- (132)-oriented cobalt disilicide surface, fluorite structure, unreconstructed, terrace ending in a whole Si-Co-Si layer, vicinal to (111), third lowest-energy edge termination in PBEsol at midway chemical potentials, whose least coordinated atom is Co with 4 neighbours, with 1 fewer Si atom per period than the crystal and its terraces would have: PBEsol (remark: not checked against measurements) work function φ 4.6 eV
- CuNiSb2 in P-3m1, #164: r²SCAN (remark: not checked against measurements) resistivity–mean free path product for transport along a, constant-λ approximation 10.3 ×10⁻¹⁶ Ω m², ρλ along the c axis at constant λ 15.6 ×10⁻¹⁶ Ω m², product of bulk resistivity and electron mean free path, averaged over current directions, with constant mean free path 11.6 ×10⁻¹⁶ Ω m²
- HI adsorbed on bare Cu(111), coverage 1.14 per nm², reacted: split into I (on Cu) and H (on Cu), 1 I-H bond opened: RPBE (remark: the same calculation in r2SCAN+rVV10 missed its lab check; other products may be lower) energy of reactive adsorption from the gas phase, negative for exothermic adsorption -1.38 eV
- α-In2Se3-type In2S3 monolayer, at -1% biaxial strain, uniform polarization reversal at fixed lattice, starting with the fourfold metal below and sixfold above, s is the path length over all atoms: r2SCAN+rVV10 (remark: not checked against measurements) energy relative to the start at s = 5.61 Å 0 meV per 5-atom cell
- gas-phase dissociative electron attachment e⁻ + MoCpF → MoCp⁻ + F: r2SCAN-D4//ωB97X-D3(BJ) (remark: not checked against measurements) thermochemical threshold at 0 K 5.41 eV
- neutral W atom interacting with a neutral Bi atom in vacuum, lowest electronic state found, relative to the separate atoms: scalar-relativistic CCSD(T) (remark: not checked against measurements; lacks spin-orbit coupling, which matters here; less sure, as one determinant describes the pair poorly) interaction energy at a separation of 1.5 Å 45.10 eV
- ScAl7N8 in Cm, W on Al's site, an ordered alloy, on the 2a site with 4 N neighbours at a mean 1.91 Å: HSE06 most positive thermodynamically stable charge state 3 e, lowest stable charge state -2 e
- trinickel aluminide in Pm-3m, #221, one H atom captured by the Al monovacancy, H next to 5 Ni, one Ni atom moved from its own site to a site of Al, including the vacancy's formation, H taken from H2 gas, removed Al referred to the pure element: r2SCAN+rVV10 on rescaled r2SCAN geometries (remark: not checked against measurements; run without spin, though r2SCAN would give the crystal moments; run without spin, though it lies lower with spin) energy of solution ΔE_sol (ZPE not included) 3.27 eV, impurity solution energy after r2SCAN zero-point correction 3.29 eV